Calculated properties

At the PBEsol level, BaTiIrGa [F-43m] shows a volume per atom of 19 Å³/atom.
According to WC, Au$_3$BiO$_6$ [Cmmm] has a mean density of states in a window of roughly ±0.2 eV centred on E$_F$ of 0.533 states/eV per atom.
According to PBEsol, Cu2 Ge1 S3 Te1 Zn1 [Cm, monoclinic] (P1-type order, 50% pairs of dissimilar atoms) has a volume per atom of 20 Å³/atom.
At the r2SCAN level, Nb$_2$CoIrPd$_8$ [P$\bar{4}$m2] shows a total magnetic moment per atom of 0.2 μ_B/atom.
According to r²SCAN+D4, LiLa$_2$AgO$_2$Te$_2$ [P$\bar{4}$m2] has an electron effective mass m* of 0.85 m_0.
At the rev-vdW-DF2 level, CaSn2Cd3O6 [P4mm] shows an enthalpy of formation of -1.3 eV atom⁻¹.
According to PBEsol, UBi2O6 [P-3m1] (+0.5% biaxial strain in the (0001) plane) (remark: without LO-TO splitting) has a maximum zone-center phonon frequency (no LO-TO splitting) of 634 cm⁻¹.
According to HSE06, MnRu$_2$As [P4/mmm] (spins up-up-down) has a mean density of states in a window of roughly ±0.4 eV centred on E$_F$ of 0.405 states/eV per atom, a degree of spin polarisation around E$_F$ of 17.13 % and a highest spin moment of any atom of 3.977 Bohr magnetons.
According to rVV10, C$_{10}$H$_{10}$Ru [Pnma] (+1.5% shear strain between [100] and [001]) has a calculated smallest direct gap of 3.133 eV.
At the LDA level, Tl$_2$SnCl$_6$ [Fm$\bar{3}$m] (+1.5% biaxial strain in the (001) plane, other dimensions held) (remark: doubtful) shows a harmonic mean of the directional hole effective masses of 1.342 m_0.
According to HSE06, Ca$_2$H$_3$Br [P$\bar{3}$m1] (-0.8% uniaxial strain along [0001]) has a calculated smallest direct gap of 2.833 eV, a strain energy per atom of 0.289 meV/atom and a uniaxial stress (+ tensile, − compressive) of -0.645 GPa.
At the r2SCAN level, In$_5$N$_2$P$_2$Sb [R3m] (at 3 GPa) shows a unit cell dimension a of 3.913 Å, a length of lattice vector c of 50.02 Å, a density of 5.903 g/cm³, a nearest-neighbor distance averaged over all atoms of 2.334 Å, a minimum first-shell distance around In of 2.125 Å and a longest In–X distance (X = first-shell neighbor) of 2.518 Å.
At the WC level, AuSn$_4$InSb$_4$ [P2] (at 4.5 GPa) shows a mean density of states in a window of roughly ±0.2 eV centred on E$_F$ of 0.479 states/eV per atom.
According to r2SCAN, NaLiRaSnTe$_4$ [I$\bar{4}$] has a harmonic mean of the directional hole effective masses of 1.034 m_0 and a median ħω of optical transitions of 4.678 eV.
According to LDA, YZrSbO6 [P-31c] has a calculated energy gap of 3.6 eV.
According to r2SCAN, In4Bi [P-3m1] (+1.2% shear strain between [0001] and [11-20]) has a nearest-neighbor distance averaged over all atoms of 3.297 Å, a minimum first-shell distance around Bi of 3.397 Å and a longest Bi–X distance (X = first-shell neighbor) of 3.477 Å.